Computed values

compound; symmetry; case; theory; a_iso(¹¹B) [MHz]; A_dip(¹¹B) (A∥ = A_iso + 2A_dip) [MHz]; boron-11 quadrupole coupling constant (QCC) [MHz]; local spin population from Voronoi analysis [electrons]
h-boron nitride; P6_3/mmc; O substituting for N neighboring Mg substituting for B, at the measured lattice, charge -1, spin 1/2, about Cs symmetry, nucleus: B with 3 N at 1.48 to 1.51 Å, with the most spin; DD-PBE0 on HSE06 geometries; 79.8; 26.1; 0.97; 0.411